First-principles data

At the r²SCAN ΔSCF on r²SCAN+rVV10 geometries level, a surface O atom (bonded to 4 La; 3.1 Å below the adsorbate-free surface's top heavy atom) beside intact adsorbed HCOOH on hydroxylated hexagonal La2O3(0001), with 10.0 OH per nm² (coverage 0.83 per nm²) (remark: its lab check passed, but had no case like this; one of several forms of this termination; the surface is metastable, as it has a lower form; the substrate's O line converged slowly; at best metastable, as a reacted form is lower; a bond of the surface opens) shows an initial-state contribution to the O 1s core-level shift relative to the substrate peak of -0.14 eV.